Calculated properties

PET-OMAD-S (machine-learned potential) gives ScIn2AlN4 (I-4, #82) a modulus of rigidity (Hill average) of 54.95 GPa, an E_Hill of 146.7 GPa, a single-crystal elastic constant C11 of 192.9 GPa, a single-crystal elastic constant C12 of 124.7 GPa, a single-crystal elastic constant C13 of 125.9 GPa and a single-crystal elastic constant C33 of 194.3 GPa.
LDA gives CsLi2BiBr6 (R-3) an average volume per atom of 33.7 A^3/atom.